Computed values

Task: estimate the DFT (PBEsol) result for a (001) slab of TaRh$_{2}$ (about 12 Å thick, with cobalt in place of the outermost rhodium).
Answer: work function 4.0 eV

Q: What does DFT (PBEsol) give for the (100) surface of tetragonal USbSe in No. 129 (slab thickness = 4.1 Å)?
A: The work function is 4.3 eV.

Task: estimate the HSE06 hybrid DFT result for the (110) surface of Hf6N5 in C2/m (9.1 Å film).
Answer: work function 3.5 eV

Task: estimate the r2SCAN meta-GGA result for the (110) surface of tetragonal Hf$_{2}$Nb$_{2}$Zn in No. 139 (slab thickness = 4.7 Å).
Answer: work function 4.4 eV

Q: What does r2SCAN meta-GGA give for the (10$\bar{1}$0) surface of hexagonal Zr$_{3}$Ir$_{2}$PdAl$_{3}$ in No. 189 (slab thickness = 6.2 Å)?
A: The work function is 3.7 eV.

Q: What does DFT-LDA give for the (010) surface of monoclinic SiC in No. 8 (slab thickness = 7.4 Å)?
A: The work function is 5.2 eV.
Measurements on SiC (phase not stated) find a work function of 3.5 eV (apparent (Richardson) work function, thermionic emission).

Task: estimate the HSE06 hybrid DFT result for the (101) surface of Y2ScCu3 in P4/mmm (9.6 Å film).
Answer: work function 3.5 eV

Q: What does r2SCAN meta-GGA give for the (001) surface of orthorhombic ScPtAl in No. 62 (slab thickness = 11.3 Å)?
A: The work function is 3.6 eV.

Task: estimate the r2SCAN meta-GGA result for the (010) surface of NbW3Mo8 in Cmmm (4.7 Å film).
Answer: work function 4.0 eV

Q: What does DFT (PBEsol) give for a (001) slab of Sc$_{3}$Zr$_{2}$Co$_{2}$ (~15 Å thick, indexed on the ordered crystal's axes, outermost Sc replaced by Y)?
A: The work function is 2.6 eV.

Task: estimate the HSE06 hybrid DFT result for the (10$\bar{1}$1) surface of rhombohedral Pt$_{2}$NiSi$_{4}$ in No. 166 (slab thickness = 9.7 Å).
Answer: work function 4.9 eV

Q: What does r2SCAN meta-GGA give for the (110) surface of tetragonal Y$_{3}$Ru$_{2}$In in No. 123 (slab thickness = 9.7 Å)?
A: The work function is 3.6 eV.

Q: What does r2SCAN meta-GGA give for the (110) surface of cubic LaScAgGa in No. 216 (slab thickness = 7.6 Å)?
A: The work function is 3.3 eV.

Task: estimate the DFT (PBEsol) result for a (110) film of Co2Pt2NiAl (about 8 Å thick, with Cu for the outermost Al).
Answer: work function 5.2 eV

Task: estimate the WC result for the (010) surface of monoclinic Ca$_{3}$Pt$_{4}$Ga$_{2}$ in No. 12 (slab thickness = 8.5 Å).
Answer: work function 3.4 eV

Task: estimate the BEEF-vdW result for the (11$\bar{2}$0) surface of rhombohedral SrAg$_{2}$Zn in No. 166 (slab thickness = 9.1 Å).
Answer: work function 3.7 eV

Task: estimate the DFT (PBEsol) result for the (100) surface of IrRh3 in I4/mmm (3.8 Å film).
Answer: work function 5.3 eV

Q: What does DFT (PBEsol) give for the (100) surface of orthorhombic CaMgCu in No. 57 (slab thickness = 11.4 Å)?
A: The work function is 2.8 eV.

Task: estimate the HSE06 hybrid DFT result for a (0001) slab of Sc$_{2}$Ni$_{6}$Si (thickness: approx. 11 Å, indexing: ordered cell).
Answer: work function 4.4 eV

Task: estimate the optPBE-vdW result for the (10$\bar{1}$0) surface of hexagonal LaCoZn in No. 189 (slab thickness = 18.2 Å).
Answer: work function 3.0 eV

Q: What does DFT (PBEsol) give for the (110) surface of tetragonal TaCoAl$_{2}$ in No. 123 (slab thickness = 6.0 Å)?
A: The work function is 4.5 eV.

Task: estimate the vdW-DF2 result for the (100) surface of MnAuZn2 in I-4m2 (4.0 Å film).
Answer: work function 4.0 eV

Task: estimate the r2SCAN meta-GGA result for the (11-20) surface of FeIr2Pd in R-3m (6.7 Å film) (remark: doubtful).
Answer: work function 4.6 eV

Q: What does GAM give for the (100) surface of tetragonal Co$_{4}$Pt$_{4}$Ni in No. 139 (slab thickness = 7.9 Å)?
A: The work function is 4.6 eV.

Task: estimate the HSE06 hybrid DFT result for a (10$\bar{1}$0) slab of Ti$_{2}$NiAl$_{3}$ (~9 Å thick, indexed on the ordered crystal's axes, outermost Al replaced by Si) (remark: doubtful).
Answer: work function 4.0 eV

Task: estimate the OFR2 result for the (0001) surface of AuAg in P-3m1 (9.5 Å film) (remark: doubtful).
Answer: work function 4.9 eV

Q: What does r2SCAN meta-GGA give for the (001) surface of V3Cr2 in I4/mmm (7.3 Å film)?
A: The work function is 4.0 eV.

Task: estimate the HSE06 hybrid DFT result for a (100) slab of Pd$_{7}$Cu$_{5}$ (~7 Å slab cut parallel to {10-10} of the hexagonal parent structure, with Li occupying the outermost Cu sites).
Answer: work function 4.2 eV

Q: What does N12 give for the (110) surface of LuAlSi in Cmcm (14.7 Å film)?
A: The work function is 3.9 eV.

Q: What does DFT-LDA give for the (110) surface of orthorhombic V$_{3}$SiC in No. 63 (slab thickness = 11.5 Å)?
A: The work function is 4.0 eV.

Task: estimate the HSEsol result for the (001) surface of orthorhombic YNiAl$_{3}$ in No. 62 (slab thickness = 21.1 Å).
Answer: work function 3.0 eV

Q: What does HSE06 hybrid DFT give for the (110) surface of Co2AlSi in P4/mmm (11.4 Å film)?
A: The work function is 5.0 eV.